{"formula": "V3Te2 (vanadium telluride)", "sg": "#139", "case": "free-standing 2D crystal, 1 layer thick", "xc": "HISS+SOC", "calculated E_gap [eV]": 0.0}
{"formula": "intermetallic TaNb3Zn12", "sg": "#187", "xc": "HSE06", "calculated E_gap [eV]": 0.0}
{"formula": "KNaGe2As2", "sg": "P3m1", "case": "(11-20) surface, 3.8 Å film", "xc": "HSE06", "calculated E_gap [eV]": 1.5}
{"formula": "AgCl (silver chloride)", "sg": "#136", "case": "(110) facet, 7.5 Å thick", "xc": "HISS", "remark": "doubtful: the cells may differ in a second way, such as a distortion that only some of them made, so their differences needn't come from the stated change", "calculated E_gap [eV]": 4.0, "observed": "bulk AgCl (Fm-3m): band gap 3.2 eV (indirect)"}
{"formula": "intermetallic CrCo5Ga4", "sg": "#123", "case": "(110) facet, 4.0 Å thick", "xc": "PBEsol+DMFT", "calculated E_gap [eV]": 0.0}
{"formula": "PtSbAs", "sg": "#14", "xc": "BEEF-vdW", "calculated E_gap [eV]": 0.0}
{"formula": "Pt2Cu", "case": "(001) film, about 11 Å thick, with Pd for the outermost Pt", "xc": "LDA", "calculated E_gap [eV]": 0.0}
{"formula": "In2Al3As5 (indium aluminum arsenide)", "sg": "#8", "case": "(010) facet, 4.1 Å thick", "xc": "r2SCAN+rVV10", "calculated E_gap [eV]": 2.1}
{"formula": "Ba4SO3", "sg": "#215", "xc": "BEEF-vdW", "calculated E_gap [eV]": 2.4}
{"formula": "La3RhAl3Ge2 (lanthanum rhodium aluminum germanide)", "sg": "#189", "xc": "mBEEF", "calculated E_gap [eV]": 0.0}
{"formula": "Cu8Ge", "sg": "I4/mmm", "case": "(100) surface, 15.3 Å film", "xc": "HSE06", "calculated E_gap [eV]": 0.0}
{"formula": "Tl3In2I5 (thallium indium iodide)", "sg": "#12", "case": "(110) facet, 9.2 Å thick", "xc": "HISS", "calculated E_gap [eV]": 2.9}
{"formula": "Rh5Zn4Si (rhodium zinc silicide)", "sg": "#123", "case": "(101) facet, 8.7 Å thick", "xc": "HSE06", "calculated E_gap [eV]": 0.0}
{"formula": "intermetallic Pd8Cd3Ga", "sg": "#1", "xc": "HSE06", "calculated E_gap [eV]": 0.0}
{"formula": "Ga8Al2AsPSb8", "sg": "Cm", "xc": "PBEsol", "calculated E_gap [eV]": 0.0}
{"formula": "intermetallic ScAgZn2", "sg": "#216", "case": "(110) facet, 9.0 Å thick", "xc": "HSE06", "calculated E_gap [eV]": 0.0}
{"formula": "BaAgP (barium silver phosphide)", "sg": "#194", "case": "(11-20) facet, 6.6 Å thick", "xc": "PBEsol", "remark": "doubtful: the gap is so narrow that the bands may be crossed or inverted", "calculated E_gap [eV]": 0.1}
{"formula": "intermetallic CaAu4Ag2", "sg": "#139", "case": "(101) facet, 4.3 Å thick", "xc": "HSE06", "calculated E_gap [eV]": 0.0}
{"formula": "Fe4SeS5", "sg": "#5", "xc": "HSE06", "remark": "doubtful", "calculated E_gap [eV]": 0.5}
{"formula": "intermetallic Ta2NbW5", "sg": "#139", "case": "(100) facet, 9.0 Å thick", "xc": "PBEsol", "calculated E_gap [eV]": 0.0}
{"formula": "Cu2In2Sb (copper indium antimonide)", "sg": "#12", "case": "(100) facet, 17.2 Å thick", "xc": "HSE06", "calculated E_gap [eV]": 0.0}
{"formula": "intermetallic Mg4PdAl", "case": "(100)-oriented film, slab thickness of about 10 Å", "xc": "rev-vdW-DF2", "calculated E_gap [eV]": 0.0}
{"formula": "Ni3Au2In2", "sg": "R-3m", "case": "(0001) surface, 6.7 Å film", "xc": "r2SCAN", "calculated E_gap [eV]": 0.0}
{"formula": "SrCu2AsSb", "sg": "#129", "case": "(100) facet, 6.6 Å thick", "xc": "HSEsol", "calculated E_gap [eV]": 0.0}
{"formula": "intermetallic PdAu6In2", "sg": "#12", "case": "(010) facet, 6.2 Å thick", "xc": "HSE06", "calculated E_gap [eV]": 0.0}
{"formula": "SrLaAsS", "sg": "R3m", "case": "(11-20) surface, 4.3 Å film", "xc": "SCAN+rVV10", "calculated E_gap [eV]": 1.8}
{"formula": "Cu2ZnGeSe4", "sg": "Fmm2", "xc": "AK13", "calculated E_gap [eV]": 0.4, "observed": "Cu2ZnGeSe4 (tetragonal): band gap 1.63 eV"}
{"formula": "Hf2WSi2", "sg": "P4/mbm", "case": "(100) surface, 13.2 Å film", "xc": "HSE06", "calculated E_gap [eV]": 0.0}
{"formula": "intermetallic CaY5Ru4", "sg": "#123", "case": "(110) facet, 9.6 Å thick", "xc": "HSE06", "calculated E_gap [eV]": 0.0}
{"formula": "intermetallic Hf2IrGa3", "sg": "#166", "xc": "HSE06", "calculated E_gap [eV]": 0.0}
{"formula": "intermetallic Mg5Rh4In", "sg": "#123", "case": "(110) facet, 4.4 Å thick", "xc": "HISS", "calculated E_gap [eV]": 0.0}
{"formula": "intermetallic Au2AgIn", "sg": "#119", "xc": "HSE06", "calculated E_gap [eV]": 0.0}